Computed values

formula; symmetry; theory; heat of formation [eV per atom]
monoclinic Th2C2Br; C2/m; PBE; -0.7
Mg5CdSb4; P3m1; HSE06; -0.4
monoclinic Ti2O3(SO4); C2/m; HSE06; -2.4
tetragonal ZrTiAsH; P4/nmm; r2SCAN; -0.8
Mg(HF)2(BF4)2; P21/c; r²SCAN+rVV10; -2.9
orthorhombic Mn2ZrSe4; Cmmm; r2SCAN; -1.2
delafossite copper tantalum nitride; -; r²SCAN+D4; -0.7
tetragonal Gd2NiO4; I4/mmm; PBE; -2.6
orthorhombic MnCoSb; Pnma; r2SCAN; -0.1
monoclinic Na3CuF4; Cm; r²SCAN+rVV10; -2.5
RuV2O6; P42/mnm; r2SCAN; -2.1
monoclinic LaTiNbO6; C2; r2SCAN; -3.4